compound  symmetry  case  theory  remark  result
H-terminated Ge(110) (one H per top Ge atom) with 8.8 H per nm² replaced by Br  -  removal of one surface atom as GeBr4(g), A = 1.36 nm² per surface cell  r2SCAN+rVV10  not checked against measurements; a rebuilt layer, which a real surface needn't reach; an upper bound  ΔE_rem (minimum over sites found, any ligands supplied by the surface) 3.63 eV
a single Ni adatom on Re(0001)  -  -  r2SCAN+rVV10  -  shortest interatomic distance to Re at the equilibrium adsorption site (lowest in energy) 2.40 Å; h_ad at the global-minimum site (zero at the clean surface's outermost atom) 1.80 Å; Bader charge in the ground-state adsorption site -0.15 e; adatom local spin magnetic moment, magnitude, by Hirshfeld analysis at the energetically most favorable site 0.00 Bohr magnetons; energy cost of moving from the fcc to the hcp hollow -0.285 eV
RuO2  P42/mnm, no. 136  argon interstitial, lowest-energy site, Ar coordinated by 7 O and 1 Ru, host Ru pushed off lattice sites  r²SCAN  run without spin, though r2SCAN would give the crystal moments; rough, from a coarse k-mesh  relaxation volume 21.8 Å^3
a-InGaO (In:Ga = 1:5)  -  O atom (bonded to 1 In and 2 Ga; 2.35 Å from the defect) at an O vacancy (charge 0; the missing O was bonded to 3 Ga; nearest metals Ga at 1.5 Å, Ga at 1.6 Å, Ga at 2.3 Å, In at 3.5 Å and Ga at 3.7 Å)  r²SCAN  such values missed their lab check; a learned potential made the glass  ¹⁷O quadrupolar coupling constant C_Q 2.69 MHz; η_Q 0.39
RhAl  Pm-3m, no. 221  aluminum-site vanadium  RPBE on r2SCAN geometries  not checked against measurements  heat of solution of vanadium (references: bulk V and bulk Al) 1.80 eV
a-In–Ga–Zn–O with cation ratio In:Ga:Zn = 2:1:1  -  O atom (bonded to 3 In and 1 Ga; 2.60 Å from the defect) at an O vacancy holding two H (charge 0; as two H on metals; the missing O was bonded to 1 In, 2 Ga and 1 Zn; nearest metals Ga at 1.7 Å, Zn at 1.8 Å, In at 2.2 Å, Ga at 3.1 Å and In at 3.7 Å)  r²SCAN  such values missed their lab check; a learned potential made the glass; the sign means little, as η is near 1  ¹⁷O quadrupolar coupling constant C_Q 1.65 MHz; η_Q 0.90
a-In–Ga–Zn–O with cation ratio In:Ga:Zn = 1:1:2  -  O atom (bonded to 1 In and 3 Zn; 3.49 Å from the defect) at interstitial H (charge +1; as a hydroxyl; nearest metals Zn at 2.4 Å, Zn at 2.6 Å, Ga at 2.6 Å, In at 2.8 Å and Ga at 2.8 Å)  r²SCAN  not checked against measurements; a learned potential made the glass; without the cell's charged background, about 0.2 eV higher per unit of positive charge; with the core hole its sign may differ  O 1s binding energy shift in the initial-state approximation, relative to the O mean in the pristine film 0.56 eV; O 1s binding energy shift without final-state effects, relative to the same atom in the absence of the defect 0.45 eV
β-Si3N4  P63/m  Hf on Si's site next to Mg on Si's site, net spin 0 μB at charge 0 and 1 μB at charge -1  r2SCAN + one-dimensional multiphonon theory with HSE06 coupling  one vibration describes it poorly; from an extrapolated curve; other routes probably dominate; such values missed their lab check badly, and real capture can be far faster  hole capture cross-section σ_p at room temperature via direct multiphonon emission, defect charge q = -1 before capture 2.1e-21 cm²
pre-reactive complex for the silylation reaction RuF5 + Si2Cl6 → Ru(SiCl3)F4 + SiCl3F in the gas phase  -  spin multiplicity 4  ωB97M-V//ωB97X-D3(BJ)  not checked against measurements  relative enthalpy ΔH at 298 K (isolated reactants taken as zero) -77.6 kJ/mol
a-GaZnO (Ga:Zn = 1:1)  -  O atom (bonded to 2 Ga and 1 Zn at 1.85 to 1.95 Å) (the lower in coupling of 2 such), quenched structure 8, no defects  LAK on r2SCAN geometries  such values missed their lab check; a learned potential made the glass  ¹⁷O quadrupolar coupling constant C_Q 4.54 MHz
HfZrO4  Pc, no. 7  lanthanum-strontium pair (La_{Zr}–Sr_{Hf}), polar orthorhombic phase, Hf and Zr in alternate (001) planes, charge 0, spin 1/2, about C1 symmetry, nucleus: Hf with 7 O at 2.06 to 2.23 Å, 3.19 Å from the atom with the most spin  PBEsol on HSE06 geometries  the defect's images may have set the spin's place; the isotropic part lacks core polarization  isotropic component of the ¹⁷⁷Hf hyperfine tensor -8.42 MHz; dipolar ¹⁷⁷Hf hyperfine coupling constant T (A∥ = a_iso + 2T) -0.29 MHz
transition state for gas-phase oxidative addition of HBr to RhCl(PF3) to give RhHBrCl(PF3)  -  via the spin-triplet route  ωB97X-D3(BJ)  -  absolute frequency of the imaginary mode 251 1/cm; net Hirshfeld charge on the first reactant moiety 0.06 e; α minus β electron population on the first reactant's atoms 1.79